gas-phase reaction CH3CHNH → CH3CN + H2 by ωB97M-V//PBE0-D3(BJ) (remark: this method missed its lab check on main-group barriers) → activation enthalpy at 298 K (one step) 388.0 kJ/mol
the gas-phase reaction GeMe3Et → GeHMe3 + C2H4 by CCSD(T)//PBE0-D3(BJ) (remark: not checked against measurements) → activation enthalpy at 298 K (one step) 400.0 kJ/mol